Calculated properties

Q: What does PBE+U give for ZrGeO4 in I-4m2?
A: The theoretical smallest direct gap is 2.717 eV.

Task: estimate the PBE0@PBE result for zinc silicon nitride in R3m (+1% biaxial strain in the (0001) plane).
Answer: theoretical smallest direct gap 2.648 eV

Task: estimate the GGA-PBEsol result for SrO in P63/mmc (started as wurtzite).
Answer: theoretical smallest direct gap 2.618 eV
As measured, SrO (phase not stated) has a smallest direct gap of 5.79 eV (2 K, at X).

Q: What does HSE06@PBE give for Al2 As3 Ga2 P1 in P-4m2 (-0.5% biaxial strain in the (001) plane)?
A: The theoretical smallest direct gap is 1.949 eV.

Task: estimate the r²SCAN result for F5 I1 Pb3 in Cmc21 (+3.6% shear strain between [010] and [100]).
Answer: theoretical smallest direct gap 3.848 eV

Task: estimate the PBE+D3(BJ) result for Pt1 S6 Se2 Sn3 in Cm (at 1 GPa).
Answer: theoretical smallest direct gap 0.731 eV

Task: estimate the GGA-PBEsol result for defect chalcopyrite cadmium gallium telluride in I-4 (+2% biaxial strain in the (100) plane).
Answer: theoretical smallest direct gap 0.973 eV

Task: estimate the HSE06@PBE result for orthorhombic mercury oxide (+0.75% shear strain between [001] and [100]).
Answer: theoretical smallest direct gap 2.700 eV

Task: estimate the HSE06@PBE result for In2SeS in Cm.
Answer: theoretical smallest direct gap 1.166 eV

Q: What does LDA give for Br2 F2 Ti1 in Cmmm (+2% biaxial strain in the (010) plane)?
A: The theoretical smallest direct gap is 0.583 eV.

Q: What does PBE0 give for rutile stannic oxide?
A: The theoretical smallest direct gap is 3.414 eV.
When it is measured, the band gap is 3.5 eV (rutile).

Task: estimate the PW91 result for Ca1 Cd1 Mg2 Se4 in Cm (on the lattice of Mg2CdCaS4).
Answer: theoretical smallest direct gap 1.942 eV

Q: What does LDA give for Ca3 I8 Sn1 in P3m1?
A: The theoretical smallest direct gap is 2.149 eV.

Task: estimate the TPSS result for Mg4 O8 Si1 Sn1 in P3m1.
Answer: theoretical smallest direct gap 3.185 eV

Task: estimate the r2SCAN+rVV10 result for tungsten triselenide in P4/ncc.
Answer: theoretical smallest direct gap 0.496 eV

Q: What does HSE06@PBE give for La5YO9 in R3 (+2.4% biaxial strain in the (0001) plane)?
A: The theoretical smallest direct gap is 5.612 eV.